Simulation summary

Task: estimate the r²SCAN result for Au3Ba4Ge (Pmm2, orthorhombic).
Answer: electronic density of states at the Fermi level N(EF) 0.60 per eV per atom